{"compound": "Ca2Ag3Zn", "space_group": "Fmmm", "method": "DFT (r2SCAN)", "unscreened plasma energy of free electrons [eV]": 5.63, "least unscreened plasma energy over polarisations [eV]": 5.13, "lowest plasmon [eV]": 3.98, "width of clear window above plasmon [eV]": 0.00, "plasmonic quality −ε1/ε2 at 633 nm": 1.2, "sunlight absorbed by an opaque piece [%]": 25}
{"compound": "TaNb3Mn8", "space_group": "P1", "method": "DFT (r2SCAN)", "volume [Å³/atom]": 14.5}